{"formula": "an O vacancy holding two H in amorphous In-Ga-Zn oxide (In:Ga:Zn = 2:1:2)", "case": "mean over sites", "xc": "DD-PBE0", "remark": "a learned potential made the glass; not checked against measurements", "(0/+2) transition level below the conduction band [eV]": -0.40, "energy of the conduction band minimum relative to the (+2/0) transition level, after any downhill hop at each charge [eV]": -0.27}
{"formula": "N_O in amorphous Ga-Zn oxide (Ga:Zn = 1:1)", "case": "at an O site originally bonded to Ga at 1.84 Å, Ga at 1.86 Å, Zn at 1.94 Å", "xc": "HISS", "remark": "a learned potential made the glass; not checked against measurements, and a related check on crystals missed; one site in one model", "(-1/+1) transition level below the conduction band [eV]": 1.59, "(-1/+1) transition level above the valence band [eV]": 1.87}
{"formula": "interstitial O in non-crystalline Ga-Zn oxide of metal ratio Ga:Zn = 1:5", "case": "at a site where it rests at charge 0 as a peroxide ion, with O bonded to Zn at 1.99 Å, Zn at 2.02 Å, and O bonded to Zn at 2.05 Å, Zn at 2.12 Å", "xc": "hybrid DFT (HSE06)", "remark": "a learned potential made the glass; not checked against measurements, and a related check on crystals missed; the RPA puts such levels lower in energy; one site in one model", "(-2/0) transition level below the conduction band [eV]": 1.23}
{"formula": "interstitial O in amorphous InGaZnO4 of low density (4.75 g/cm³)", "case": "at a site where it rests at charge 0 as a peroxide ion, with O bonded to Ga at 1.86 Å, and O bonded to Zn at 1.97 Å, In at 2.14 Å", "xc": "HISS", "remark": "a learned potential made the glass; not checked against measurements, and a related check on crystals missed; a single hole may be bound too weakly; one site in one model", "(-1/0) acceptor level below the conduction band [eV]": 0.81, "(-2/-1) double acceptor level below the conduction band [eV]": 1.66, "acceptor ionization energy (-1/0) [eV]": 2.59, "(-2/-1) double acceptor level above the valence band [eV]": 1.74}
{"formula": "an O vacancy in amorphous In-Ga-Zn oxide (In:Ga:Zn = 1:3:6)", "case": "154-atom sample no. 3", "xc": "HSE06 (relaxed in HSE06)", "remark": "a learned potential made the glass; not checked against measurements; the RPA puts such levels lower in energy", "(+2/0) charge transition level below the conduction band minimum, between the most stable site of each charge state [eV]": 0.15}
{"formula": "interstitial O in amorphous In-Ga oxide (In:Ga = 1:1)", "case": "at a site where it rests at charge 0 as a peroxide ion, with O bonded to Ga at 1.90 Å, In at 2.43 Å, and O bonded to In at 2.12 Å, In at 2.14 Å", "xc": "hybrid DFT (HSE06)", "remark": "a learned potential made the glass; not checked against measurements, and a related check on crystals missed; the RPA puts such levels lower in energy; one site in one model", "(-2/0) transition level below the conduction band [eV]": 0.73}
{"formula": "O interstitial in 10:1:1 (In:Ga:Zn) amorphous In-Ga-Zn oxide", "case": "at a site where it rests at charge 0 as a peroxide ion, with O bonded to Ga at 1.87 Å, In at 2.24 Å, and O bonded to In at 2.21 Å, In at 2.30 Å", "xc": "hybrid DFT (HSE06)", "remark": "a learned potential made the glass; not checked against measurements, and a related check on crystals missed; a single hole may be bound too weakly; one site in one model", "(-1/0) acceptor level below the conduction band [eV]": -0.43, "(-2/-1) double acceptor level below the conduction band [eV]": 1.03, "acceptor ionization energy (-1/0) [eV]": 2.50, "(-2/-1) double acceptor level above the valence band [eV]": 1.05}
{"formula": "interstitial H in amorphous In-Ga-Zn oxide (In:Ga:Zn = 4:1:1)", "case": "174-atom sample no. 5", "xc": "HSE06 (relaxed in HSE06)", "remark": "a learned potential made the glass; not checked against measurements; the RPA puts such levels lower in energy; corrected for the glass's own relaxation", "depth of the (+1/-1) level below the conduction band edge with each charge state at its most stable site and only the hydride counted at -1 [eV]": -0.88, "(+1/-1) charge transition level below the conduction band minimum, between the most stable site of each charge state [eV]": -0.78}
{"formula": "oxygen vacancy in amorphous indium–gallium–zinc oxide (In:Ga:Zn atomic ratio 1:4:1)", "case": "mean over 3 sites with 1 In + 1 Ga + 1 Zn around the O site", "xc": "hybrid DFT (HSE06)", "remark": "a learned potential made the glass; not checked against measurements; the RPA puts such levels lower in energy; some of its traps are shallow in r2SCAN, and may ionise in a larger cell", "(0/+2) transition level below the conduction band [eV]": 0.42, "energy of the conduction band minimum relative to the (+2/0) transition level, after any downhill hop at each charge [eV]": 0.26, "E_C − ε(+2/0), both charge states at one site [eV]": 0.45}
{"formula": "V_O in a-In-Zn-O (In:Zn = 2:1)", "case": "168-atom sample no. 6", "xc": "DD-PBE0", "remark": "a learned potential made the glass; not checked against measurements", "(+2/0) charge transition level below the conduction band minimum, between the most stable site of each charge state [eV]": -0.07}
{"formula": "a-InGaZnO (In:Ga:Zn = 5:1:6) with one O atom replaced by Cl", "case": "at an O site originally bonded to Ga at 1.84 Å, In at 2.06 Å, In at 2.16 Å", "xc": "DD-PBE0", "remark": "a learned potential made the glass; not checked against measurements; one site in one model; the ion has left its site, so it's more like an interstitial near a neutral vacancy", "(-1/+1) transition level below the conduction band [eV]": -0.28}
{"formula": "H interstitial in 2:3:1 (In:Ga:Zn) amorphous In-Ga-Zn oxide", "case": "mean over sites", "xc": "HISS", "remark": "a learned potential made the glass; not checked against measurements; some of its traps are shallow in r2SCAN, and may ionise in a larger cell", "(-1/+1) transition level below the conduction band [eV]": -0.28, "energy of the conduction band minimum relative to the (+1/-1) transition level, after any downhill hop at each charge [eV]": -0.28}
{"formula": "N_O in amorphous In-Zn oxide (In:Zn = 1:1)", "case": "at an O site originally bonded to Zn at 1.96 Å, In at 2.02 Å, In at 2.14 Å", "xc": "DFT (r2SCAN)", "remark": "a learned potential made the glass; not checked against measurements, and a related check on crystals missed; a single hole may be bound too weakly; one site in one model", "donor ionization energy (0/+1) [eV]": 0.47, "(-1/0) acceptor level below the conduction band [eV]": -0.11, "(0/+1) donor level above the valence band [eV]": 0.53, "acceptor ionization energy (-1/0) [eV]": 1.12}
{"formula": "interstitial molecular O2 in amorphous indium zinc oxide (In:Zn = 1:5)", "case": "mean over sites beside voids", "xc": "DD-PBE0", "remark": "a learned potential made the glass; not checked against measurements, and a related check on crystals missed; the sites that gave a value needn't be typical", "(-2/0) transition level below the conduction band [eV]": 1.06, "(-1/0) acceptor level below the conduction band [eV]": 1.39}
{"formula": "F_O in amorphous Ga-Zn oxide (Ga:Zn = 5:1)", "case": "at an O site originally bonded to Ga at 1.85 Å, Ga at 1.86 Å, Ga at 1.96 Å", "xc": "hybrid DFT (HSE06)", "remark": "a learned potential made the glass; not checked against measurements; one site in one model; may include the glass's own relaxation", "(-1/+1) transition level below the conduction band [eV]": -0.16}
{"formula": "a-InGaZnO (In:Ga:Zn = 1:1:2) with one O atom replaced by N", "case": "at an O site originally bonded to Ga at 1.80 Å, Ga at 1.88 Å, Zn at 1.96 Å", "xc": "HSE06 (relaxed in HSE06)", "remark": "a learned potential made the glass; not checked against measurements, and a related check on crystals missed; one site in one model", "donor ionization energy (0/+1) [eV]": 1.45, "(-1/0) acceptor level below the conduction band [eV]": 0.94, "(-1/+1) transition level above the valence band [eV]": 1.41, "(0/+1) donor level above the valence band [eV]": 1.15, "acceptor ionization energy (-1/0) [eV]": 1.66}
{"formula": "one N atom replacing one O atom in a-Ga2O3", "case": "at an O site originally bonded to Ga at 1.83 Å, Ga at 1.90 Å, Ga at 1.93 Å", "xc": "hybrid DFT (HSE06)", "remark": "a learned potential made the glass; not checked against measurements, and a related check on crystals missed; the RPA puts such levels lower in energy; one site in one model", "(-1/+1) transition level below the conduction band [eV]": 1.54}
{"formula": "N on O's site in amorphous In-Ga-Zn oxide (In:Ga:Zn = 1:3:2)", "case": "at an O site originally bonded to Ga at 1.82 Å, Ga at 1.88 Å, Zn at 1.94 Å", "xc": "DD-PBE0", "remark": "a learned potential made the glass; not checked against measurements, and a related check on crystals missed; one site in one model", "(-1/+1) transition level below the conduction band [eV]": 1.66, "(-1/+1) transition level above the valence band [eV]": 2.24}
{"formula": "N_O in amorphous Ga-Zn oxide (Ga:Zn = 2:1)", "case": "at an O site originally bonded to Ga at 1.86 Å, Ga at 1.92 Å, Ga at 2.02 Å", "xc": "HISS", "remark": "a learned potential made the glass; not checked against measurements, and a related check on crystals missed; a single hole may be bound too weakly; one site in one model", "(-1/0) acceptor level below the conduction band [eV]": 1.72, "acceptor ionization energy (-1/0) [eV]": 1.98}
{"formula": "interstitial O2 molecule in 1:1:4 amorphous In-Ga-Zn oxide (ratio In:Ga:Zn)", "case": "at a site beside a void where it rests at charge 0 as a triplet O2 molecule, with O bonded to Zn at 2.44 Å, and O bonded to no metal", "xc": "DD-PBE0", "remark": "a learned potential made the glass; not checked against measurements, and a related check on crystals missed; one site in one model", "(-2/0) transition level below the conduction band [eV]": 1.10, "(-1/0) acceptor level below the conduction band [eV]": 1.46, "(-2/-1) double acceptor level below the conduction band [eV]": 0.73}
{"formula": "N_O in amorphous In-Zn oxide (In:Zn = 1:3)", "case": "at an O site originally bonded to Zn at 1.96 Å, Zn at 1.96 Å, Zn at 2.00 Å, Zn at 2.05 Å", "xc": "HSE06 (relaxed in HSE06)", "remark": "a learned potential made the glass; not checked against measurements, and a related check on crystals missed; the RPA puts such levels lower in energy; one site in one model", "(-1/+1) transition level below the conduction band [eV]": 0.98}
{"formula": "N on O's site in amorphous In-Ga-Zn oxide (In:Ga:Zn = 3:1:2)", "case": "at an O site originally bonded to Zn at 1.93 Å, In at 2.17 Å, Zn at 2.22 Å, In at 2.26 Å", "xc": "DFT (r2SCAN)", "remark": "a learned potential made the glass; not checked against measurements, and a related check on crystals missed; the RPA puts such levels lower in energy; one site in one model", "(-1/+1) transition level below the conduction band [eV]": 0.29}
{"formula": "O interstitial in 3:2:1 (In:Ga:Zn) amorphous In-Ga-Zn oxide", "case": "at a site where it rests at charge 0 as a peroxide ion, with O bonded to Ga at 1.97 Å, Ga at 2.02 Å, Zn at 2.15 Å, and O bonded to In at 2.18 Å, Zn at 2.24 Å", "xc": "DD-PBE0", "remark": "a learned potential made the glass; not checked against measurements, and a related check on crystals missed; a single hole may be bound too weakly; one site in one model", "(-1/0) acceptor level below the conduction band [eV]": 0.50, "(-2/-1) double acceptor level below the conduction band [eV]": 1.63, "acceptor ionization energy (-1/0) [eV]": 2.74, "(-2/-1) double acceptor level above the valence band [eV]": 1.61}
{"formula": "peroxy linkage formed by self-trapped holes (charge state +2) in an amorphous oxide of In and Ga in the atomic ratio 1:2", "case": "mean over sites at the top of the valence band", "xc": "hybrid DFT (HSE06)", "remark": "a learned potential made the glass; not checked against measurements, and a related check on crystals missed", "(0/+2) transition level below the conduction band [eV]": 1.77, "(0/+2) transition level above the valence band [eV]": 1.15}